ruthenium complex Ru(cyclo-CCHCHCHCH)(C2H5)(CO)2 adsorbed on the (10-11) face of Ru; rev-vdW-DF2 (remark: a ligand is bound by another atom than usual; a pose with a barely broken bond is lower; some starts fell apart, so it may be short-lived); q_ads (Bader) -1.38 e; work function change upon adsorption at one adsorbate per 1.59 nm² -0.45 eV; maximum harmonic vibrational wavenumber of the adsorbate 3061 1/cm
NH2NH adsorbed on the Rh(111) surface precovered with 6.0 × 10^14 Cl atoms/cm², 1.01 nm² cell; rev-vdW-DF2; q_ads (Bader) -0.06 e; adsorption-induced work function change -0.28 eV; maximum harmonic vibrational wavenumber of the adsorbate 3330 1/cm
InCl3 adsorbed on fluorinated α-Al2O3(0001), with 15.3 bridging F per nm², coverage 0.73 per nm², intact; r²SCAN+rVV10; adsorbate net charge from Bader analysis 0.04 e; adsorption-induced change in vacuum level, ΔE_vac 0.28 eV
NH3 adsorbed on Ir(111) precovered with 1.9 (EtCp) per nm², 1.61 nm² cell; rev-vdW-DF2; q_ads (Bader) 0.19 e; adsorption-induced work function change -0.24 eV; maximum harmonic vibrational wavenumber of the adsorbate 3419 1/cm
CH2CH2OH on CH2CHCH2-precovered Mo(110) (2.7 CH2CHCH2/nm²), 1.12 nm² cell; rev-vdW-DF2; q_ads (Bader) -0.53 e; adsorption-induced work function change -0.45 eV; maximum harmonic vibrational wavenumber of the adsorbate 3581 1/cm
benzene adsorbed on amorphous SiO2 with 4.1 Si-CH3 per nm², coverage 0.69 per nm², intact; r²SCAN+rVV10 (remark: one small patch, and a learned potential made the glass); adsorbate net charge from Bader analysis 0.03 e; adsorption-induced change in vacuum level, ΔE_vac 0.01 eV